{"formula": "adsorbate-free amorphous HfO₂", "case": "HfCl4 adsorbed on a full inhibitor layer of aniline (bound by aniline → C6H6N* + H*; 1.7 per nm²), 1.19 nm² cell, gas at 10 Pa", "xc": "transition-state theory on ωB97M-V//r2SCAN+rVV10", "remark": "not checked against measurements; one patch of a glass that a learned potential made; with estimated vibrations", "log₁₀ of the equilibrium fractional surface coverage of the undissociated molecule at 250 °C, reactions excluded": 0.0}
{"formula": "amorphous SiO₂ surface with an OH density of 4.1 nm⁻²", "case": "hydridodimethylaluminium adsorbed on a full inhibitor layer of (dimethylamino)trimethylsilane (bound by SiMe3(NMe2) + H* → SiC3H9* + C2H7N; 2.8 per nm²), 1.45 nm² cell, gas at 10 Pa", "xc": "transition-state theory on r2SCAN+rVV10", "remark": "not checked against measurements; one patch of a glass that a learned potential made; the slab has a lower form; with estimated vibrations", "log₁₀ of the equilibrium fractional surface coverage of the undissociated molecule at 250 °C, reactions excluded": -7.7}
{"formula": "bare TiN(100)", "case": "Mo(CO)6 adsorbed on a full inhibitor layer of 2,2,6,6-tetramethyl-3,5-heptanedione (enol) (bound by Hthd → C11H19O2* + ½ H2; 1.7 per nm²), 1.78 nm² cell, gas at 10 Pa", "xc": "transition-state theory on r2SCAN+rVV10", "remark": "not checked against measurements; its electronic state is in doubt; with estimated vibrations", "log₁₀ of the equilibrium fractional surface coverage of the undissociated molecule at 250 °C, reactions excluded": -8.5}
{"formula": "bare W(110) surface", "case": "HfI4 adsorbed on a full inhibitor layer of butanethiol (bound by BuSH → C4H9S* + ½ H2; 6.1 per nm²), less one molecule per cell,, 1.48 nm² cell, gas at 10 Pa", "xc": "transition-state theory on r2SCAN+rVV10", "remark": "not checked against measurements; the reference layer relaxed to a lower form; with estimated vibrations", "log₁₀ of the equilibrium fractional surface coverage of the undissociated molecule at 250 °C, reactions excluded": -9.6}
{"formula": "bare Ru(0001) surface", "case": "tetrakis(dimethylamido)hafnium adsorbed on a full inhibitor layer of p-toluidine (bound by toluidine → C7H8N* + ½ H2; 1.9 per nm²), 1.57 nm² cell, gas at 10 Pa", "xc": "transition-state theory on optB88-vdW//r2SCAN+rVV10", "remark": "not checked against measurements; with estimated vibrations", "log₁₀ of the equilibrium fractional surface coverage of the undissociated molecule at 250 °C, reactions excluded": -6.3}